formula & space group & case & theory & remark & result \\
\hline
naldrettite (Pd2Sb) & - & free carriers (electrons) & HSE06 with spin–orbit coupling & - & Seebeck coefficient S at T = 300 K and doping concentration 1e+18 cm⁻³ -4 uV/K; Seebeck coefficient S at T = 300 K and doping concentration 1e+19 cm⁻³ -4 uV/K; Seebeck coefficient S at T = 300 K and doping concentration 1e+20 cm⁻³ -4 uV/K; Seebeck coefficient S at T = 300 K and doping concentration 1e+21 cm⁻³ 0 uV/K \\
ordered ZrTe0.5S1.5 & C2/m & p-type carriers & r2SCAN with spin–orbit coupling & The undoped crystal's own electrons and holes change the coefficient by 10 μV/K or more up to 10¹⁹ per cm³ at 300 K, up to 10²⁰ at 600 K and up to 10²⁰ at 900 K, and the second set's often at heavier doping and lower temperature too. Those values hang on the gap, and on giving electrons and holes the same relaxation time. r2SCAN usually makes a gap too narrow. HSE06 gives these bands a gap of 0.39 eV & Seebeck coefficient S at T = 300 K and doping concentration 1e+18 cm⁻³ 152 uV/K; Seebeck coefficient S at T = 300 K and doping concentration 1e+19 cm⁻³ 210 uV/K; Seebeck coefficient S at T = 300 K and doping concentration 1e+20 cm⁻³ 83 uV/K \\
As1 Ga1 O6 Zn2 & C2/c & p-type carriers & r2SCAN with spin–orbit coupling & - & Seebeck coefficient S at T = 300 K and doping concentration 1e+18 cm⁻³ 780 uV/K; Seebeck coefficient S at T = 300 K and doping concentration 1e+19 cm⁻³ 581 uV/K; Seebeck coefficient S at T = 300 K and doping concentration 1e+20 cm⁻³ 383 uV/K; Seebeck coefficient S at T = 300 K and doping concentration 1e+21 cm⁻³ 187 uV/K \\
Sn(SO3)2 & P21/c & holes & r2SCAN with spin–orbit coupling & - & Seebeck coefficient S at T = 300 K and doping concentration 1e+18 cm⁻³ 614 uV/K; Seebeck coefficient S at T = 300 K and doping concentration 1e+19 cm⁻³ 417 uV/K; Seebeck coefficient S at T = 300 K and doping concentration 1e+20 cm⁻³ 225 uV/K; Seebeck coefficient S at T = 300 K and doping concentration 1e+21 cm⁻³ 70 uV/K \\
TaAs & I41md & electrons & r2SCAN with spin–orbit coupling & The undoped crystal's own electrons and holes change the coefficient by 10 μV/K or more up to 10²⁰ per cm³ at 300 K, up to 10²⁰ at 600 K and up to 10²¹ at 900 K, and the second set's often at heavier doping and lower temperature too. Those values, of which some even have their sign reversed, hang on the overlap, and on giving electrons and holes the same relaxation time. r2SCAN can close a real gap. HSE06 gives these bands no gap & Seebeck coefficient S at T = 300 K and doping concentration 1e+18 cm⁻³ 3 uV/K; Seebeck coefficient S at T = 300 K and doping concentration 1e+19 cm⁻³ -11 uV/K; Seebeck coefficient S at T = 300 K and doping concentration 1e+20 cm⁻³ -108 uV/K; Seebeck coefficient S at T = 300 K and doping concentration 1e+21 cm⁻³ -66 uV/K \\
ordered Cd0.5Zn0.5O & Pna21 & p-type carriers & r2SCAN with spin–orbit coupling & The undoped crystal's own electrons and holes change the coefficient by 10 μV/K or more up to 10¹⁹ per cm³ at 600 K and up to 10²⁰ at 900 K, and the second set's often at heavier doping and lower temperature too. Those values, of which some even have their sign reversed, hang on the gap, and on giving electrons and holes the same relaxation time. r2SCAN usually makes a gap too narrow. HSE06 gives these bands a gap of 1.59 eV & Seebeck coefficient S at T = 300 K and doping concentration 1e+18 cm⁻³ 617 uV/K; Seebeck coefficient S at T = 300 K and doping concentration 1e+19 cm⁻³ 421 uV/K; Seebeck coefficient S at T = 300 K and doping concentration 1e+20 cm⁻³ 237 uV/K; Seebeck coefficient S at T = 300 K and doping concentration 1e+21 cm⁻³ 96 uV/K \\
Cu1 Ge1 Sc1 & P-62m & p-type carriers & HSE06 with spin–orbit coupling & - & Seebeck coefficient S at T = 300 K and doping concentration 1e+18 cm⁻³ -15 uV/K; Seebeck coefficient S at T = 300 K and doping concentration 1e+19 cm⁻³ -15 uV/K; Seebeck coefficient S at T = 300 K and doping concentration 1e+20 cm⁻³ -15 uV/K; Seebeck coefficient S at T = 300 K and doping concentration 1e+21 cm⁻³ 10 uV/K \\
Ag1 Cu1 Ge1 Te4 Zn1 & I-4 & free carriers (electrons) & r2SCAN with spin–orbit coupling & The undoped crystal's own electrons and holes change the coefficient by 10 μV/K or more up to 10²⁰ per cm³ at 300 K, up to 10²⁰ at 600 K and up to 10²⁰ at 900 K, and the second set's often at heavier doping and lower temperature too. Those values hang on the overlap, and on giving electrons and holes the same relaxation time. r2SCAN can close a real gap. HSE06 gives these bands a gap of 0.19 eV & Seebeck coefficient S at T = 300 K and doping concentration 1e+18 cm⁻³ -7 uV/K; Seebeck coefficient S at T = 300 K and doping concentration 1e+19 cm⁻³ -9 uV/K; Seebeck coefficient S at T = 300 K and doping concentration 1e+20 cm⁻³ -30 uV/K; Seebeck coefficient S at T = 300 K and doping concentration 1e+21 cm⁻³ -26 uV/K \\
YInS2 & R3m & electrons & r2SCAN with spin–orbit coupling & The undoped crystal's own electrons and holes change the coefficient by 10 μV/K or more up to 10¹⁸ per cm³ at 900 K, and the second set's often at heavier doping and lower temperature too. Those values hang on the gap, and on giving electrons and holes the same relaxation time. r2SCAN usually makes a gap too narrow. HSE06 gives these bands a gap of 1.46 eV & Seebeck coefficient S at T = 300 K and doping concentration 1e+18 cm⁻³ -552 uV/K; Seebeck coefficient S at T = 300 K and doping concentration 1e+19 cm⁻³ -355 uV/K; Seebeck coefficient S at T = 300 K and doping concentration 1e+20 cm⁻³ -178 uV/K; Seebeck coefficient S at T = 300 K and doping concentration 1e+21 cm⁻³ -88 uV/K \\
CaMgO2 & Pnma & electrons & HSE06 with spin–orbit coupling & - & Seebeck coefficient S at T = 300 K and doping concentration 1e+18 cm⁻³ -381 uV/K; Seebeck coefficient S at T = 300 K and doping concentration 1e+19 cm⁻³ -193 uV/K; Seebeck coefficient S at T = 300 K and doping concentration 1e+20 cm⁻³ -60 uV/K \\
Cu2 Se2 Si1 Te2 Zn1 & C2 & p-type carriers & HSE06 with spin–orbit coupling & - & Seebeck coefficient S at T = 300 K and doping concentration 1e+18 cm⁻³ 436 uV/K; Seebeck coefficient S at T = 300 K and doping concentration 1e+19 cm⁻³ 253 uV/K; Seebeck coefficient S at T = 300 K and doping concentration 1e+20 cm⁻³ 115 uV/K; Seebeck coefficient S at T = 300 K and doping concentration 1e+21 cm⁻³ 46 uV/K \\
scheelite-type hafnium germanate & - & p-type carriers & r2SCAN with spin–orbit coupling & - & Seebeck coefficient S at T = 300 K and doping concentration 1e+18 cm⁻³ 771 uV/K; Seebeck coefficient S at T = 300 K and doping concentration 1e+19 cm⁻³ 573 uV/K; Seebeck coefficient S at T = 300 K and doping concentration 1e+20 cm⁻³ 376 uV/K; Seebeck coefficient S at T = 300 K and doping concentration 1e+21 cm⁻³ 186 uV/K \\
Ag1 Ge1 Sc1 & P-62m & free carriers (electrons) & r2SCAN with spin–orbit coupling & The undoped crystal's own electrons and holes change the coefficient by 10 μV/K or more up to 10²¹ per cm³ at 300 K, up to 10²¹ at 600 K and up to 10²¹ at 900 K, and the second set's often at heavier doping and lower temperature too. Those values, of which some even have their sign reversed, hang on the overlap, and on giving electrons and holes the same relaxation time. r2SCAN can close a real gap. HSE06 gives these bands no gap & Seebeck coefficient S at T = 300 K and doping concentration 1e+18 cm⁻³ -16 uV/K; Seebeck coefficient S at T = 300 K and doping concentration 1e+19 cm⁻³ -16 uV/K; Seebeck coefficient S at T = 300 K and doping concentration 1e+20 cm⁻³ -18 uV/K; Seebeck coefficient S at T = 300 K and doping concentration 1e+21 cm⁻³ -11 uV/K \\
B2 Ca1 S4 & Cccm & p-type carriers & HSE06 with spin–orbit coupling & - & Seebeck coefficient S at T = 300 K and doping concentration 1e+18 cm⁻³ 545 uV/K; Seebeck coefficient S at T = 300 K and doping concentration 1e+19 cm⁻³ 349 uV/K; Seebeck coefficient S at T = 300 K and doping concentration 1e+20 cm⁻³ 169 uV/K; Seebeck coefficient S at T = 300 K and doping concentration 1e+21 cm⁻³ 49 uV/K \\
Sc1 Se3 Sn1 & Cmc21 & free carriers (electrons) & r2SCAN with spin–orbit coupling & The undoped crystal's own electrons and holes change the coefficient by 10 μV/K or more up to 10²⁰ per cm³ at 300 K, up to 10²¹ at 600 K and up to 10²¹ at 900 K, and the second set's often at heavier doping and lower temperature too. Those values, of which some even have their sign reversed, hang on the overlap, and on giving electrons and holes the same relaxation time. r2SCAN can close a real gap. HSE06 gives these bands no gap & Seebeck coefficient S at T = 300 K and doping concentration 1e+18 cm⁻³ 2 uV/K; Seebeck coefficient S at T = 300 K and doping concentration 1e+19 cm⁻³ 2 uV/K; Seebeck coefficient S at T = 300 K and doping concentration 1e+20 cm⁻³ 2 uV/K; Seebeck coefficient S at T = 300 K and doping concentration 1e+21 cm⁻³ 0 uV/K \\
ordered Ba0.75Ca0.25Se & Cmmm & p-type carriers & HSE06 with spin–orbit coupling & - & Seebeck coefficient S at T = 300 K and doping concentration 1e+18 cm⁻³ 512 uV/K; Seebeck coefficient S at T = 300 K and doping concentration 1e+19 cm⁻³ 317 uV/K; Seebeck coefficient S at T = 300 K and doping concentration 1e+20 cm⁻³ 142 uV/K; Seebeck coefficient S at T = 300 K and doping concentration 1e+21 cm⁻³ 57 uV/K \\
ordered ZnTe0.5Se0.5 & P3m1 & free carriers (electrons) & HSE06 with spin–orbit coupling & - & Seebeck coefficient S at T = 300 K and doping concentration 1e+18 cm⁻³ -249 uV/K; Seebeck coefficient S at T = 300 K and doping concentration 1e+19 cm⁻³ -91 uV/K; Seebeck coefficient S at T = 300 K and doping concentration 1e+20 cm⁻³ -25 uV/K \\
LiAlMo2O8 & P-1 & holes & HSE06 with spin–orbit coupling & The holes are so heavy that they may hop rather than move in bands, which the calculation assumes & Seebeck coefficient S at T = 300 K and doping concentration 1e+18 cm⁻³ 788 uV/K; Seebeck coefficient S at T = 300 K and doping concentration 1e+19 cm⁻³ 589 uV/K; Seebeck coefficient S at T = 300 K and doping concentration 1e+20 cm⁻³ 391 uV/K; Seebeck coefficient S at T = 300 K and doping concentration 1e+21 cm⁻³ 197 uV/K \\
Be1 Cd1 Te2 & I-42d & p-type carriers & HSE06 with spin–orbit coupling & - & Seebeck coefficient S at T = 300 K and doping concentration 1e+18 cm⁻³ 450 uV/K; Seebeck coefficient S at T = 300 K and doping concentration 1e+19 cm⁻³ 260 uV/K; Seebeck coefficient S at T = 300 K and doping concentration 1e+20 cm⁻³ 102 uV/K; Seebeck coefficient S at T = 300 K and doping concentration 1e+21 cm⁻³ 30 uV/K \\
Er1 Li1 S2 & R-3m & free carriers (electrons) & r2SCAN with spin–orbit coupling & - & Seebeck coefficient S at T = 300 K and doping concentration 1e+18 cm⁻³ -515 uV/K; Seebeck coefficient S at T = 300 K and doping concentration 1e+19 cm⁻³ -319 uV/K; Seebeck coefficient S at T = 300 K and doping concentration 1e+20 cm⁻³ -140 uV/K; Seebeck coefficient S at T = 300 K and doping concentration 1e+21 cm⁻³ -37 uV/K \\
La3Ge3Cl2 & C2/m & holes & HSE06 with spin–orbit coupling & - & Seebeck coefficient S at T = 300 K and doping concentration 1e+18 cm⁻³ -8 uV/K; Seebeck coefficient S at T = 300 K and doping concentration 1e+19 cm⁻³ -8 uV/K; Seebeck coefficient S at T = 300 K and doping concentration 1e+20 cm⁻³ -7 uV/K; Seebeck coefficient S at T = 300 K and doping concentration 1e+21 cm⁻³ -14 uV/K \\
K1 S2 Tb1 & R-3m & free carriers (electrons) & HSE06 hybrid DFT & - & Seebeck coefficient S at T = 300 K and doping concentration 1e+18 cm⁻³ -531 uV/K; Seebeck coefficient S at T = 300 K and doping concentration 1e+19 cm⁻³ -334 uV/K; Seebeck coefficient S at T = 300 K and doping concentration 1e+20 cm⁻³ -152 uV/K; Seebeck coefficient S at T = 300 K and doping concentration 1e+21 cm⁻³ -42 uV/K \\
Ga1 H8 Li1 N4 & P21 & free carriers (electrons) & HSE06 with spin–orbit coupling & - & Seebeck coefficient S at T = 300 K and doping concentration 1e+18 cm⁻³ -397 uV/K; Seebeck coefficient S at T = 300 K and doping concentration 1e+19 cm⁻³ -207 uV/K; Seebeck coefficient S at T = 300 K and doping concentration 1e+20 cm⁻³ -65 uV/K \\
B2 O5 Sn2 & P1 & p-type carriers & r2SCAN with spin–orbit coupling & The holes are so heavy that they may hop rather than move in bands, which the calculation assumes & Seebeck coefficient S at T = 300 K and doping concentration 1e+18 cm⁻³ 723 uV/K; Seebeck coefficient S at T = 300 K and doping concentration 1e+19 cm⁻³ 525 uV/K; Seebeck coefficient S at T = 300 K and doping concentration 1e+20 cm⁻³ 326 uV/K; Seebeck coefficient S at T = 300 K and doping concentration 1e+21 cm⁻³ 124 uV/K \\